DFT results

NiCu2 (space group Immm) by DFT-LDA (remark: doubtful) => electronic density of states near the Fermi level (within about 0.4 eV) 0.775 states/eV per atom
CuCo(001) surface (space group #10), 12.1 Å slab by r²SCAN => E$_{vac}$ − E$_{F}$ 4.91 eV
NaLiTa2O6 (space group R3) by SCAN => conduction-band effective mass 0.88 m0
FePd (space group P63/mmc) by GGA-PBEsol => volume per atom 13.3 Å3/atom